First-principles data

ωB97X-D3(BJ) gives gaseous MoMeF4⁺ (singlet, cation of: tetrafluoro(methyl)molybdenum) (remark: a ground state's spin is unsure) a Hirshfeld charge on Mo of 1.24 e, a q<sub>Hirshfeld</sub>(CH₃) of 0.17 e, a lowest Hirshfeld partial charge on any F atom of -0.11 e and a most positive Hirshfeld charge on a single F atom of -0.10 e.
ωB97X-D3(BJ) gives gaseous Mo(NtBu)2Cl (name: bis(tert-butylimido)chloromolybdenum) a Hirshfeld charge on Mo of 0.64 e, a Hirshfeld charge on each tert-butylimido ligand of -0.18 e, a Hirshfeld charge on Cl of -0.28 e, a net Hirshfeld spin population at the Mo site of 1.01, a Hirshfeld spin population on each tert-butylimido ligand of -0.02 and a net Hirshfeld spin population at the Cl site of 0.02.